Calculated properties

- SiO2(101) (α-cristobalite, single SiOH: 4.9 nm⁻²), surface O atom (bonded to Si, and to Si of the adsorbate; 0.3 Å below the adsorbate-free surface's top heavy atom) beside the adsorbed product of the step O-SiMe3* + H2O2 → O-SiMe2(OMe)* + H2O (earlier: SiMe3(NMe2) binds at O-H and loses NMe2 as HNMe2), θ = 0.61 nm⁻²: r²SCAN+rVV10 (remark: the product may have lower forms) d(O–Si) 1.60 angstrom, length of the O-Si bond to the adsorbed species 1.63 angstrom